Simulation summary

FrK2Sb (Fm-3m); r²SCAN+rVV10; volume per atom 40 Å³ per atom
Y4NiRh (C2/c); r2SCAN; interband ε_2 at 3 eV 14; interband ε_2 at 5 eV 5.4
Pt5Cu6Zn (Immm); r2SCAN; reflectivity (450 nm) 59 %; reflectivity (550 nm) 63 %; reflectivity (633 nm) 63 %; reflectivity (650 nm) 63 %
NiIrPt2 (R3m); r2SCAN; G 107 GPa; Young modulus 283 GPa; Poisson's ratio ν 0.32; D_calc 18.9 g/cm^3; bulk modulus 264 GPa; universal anisotropy index A^U 0.48
TlCu2NbS4 (Ama2); HSE06; theoretical band-gap energy 2.5 eV
K2LiLuSb2 (Ibam); r²SCAN+rVV10; volume per atom 33 Å³ per atom
Se2Br (C2/m); HSE06; theoretical band-gap energy 1.3 eV
La2Ni4Ga3Sn (P-4m2); r2SCAN; D_calc 7.73 g/cm^3
Tl3MnBr5 (I4/mcm); HSE06; theoretical direct gap E_g^dir 3.57 eV; theoretical fundamental gap including spin–orbit effects 3.23 eV
ScRhAs (Pnma); r2SCAN; per-atom electron population of the occupied As(4p) states 3.8; normalized first moment of the occupied As 4p projected density of states about E_F -4.41 eV
Ta4AuAlC2 (P-6m2); r2SCAN; N(E_F) with SOC 0.35 per eV per atom
1T-PdTe2; r²SCAN+rVV10; per-atom electron population of the occupied Pd(4d) states 9.1; normalized first moment of the occupied Pd 4d projected density of states about E_F -3.84 eV; per-atom electron population of the occupied Te(5s) states 1.9; normalized first moment of the occupied Te 5s projected density of states about E_F -11.71 eV; per-atom electron population of the occupied Te(5p) states 4.1; normalized first moment of the occupied Te 5p projected density of states about E_F -3.50 eV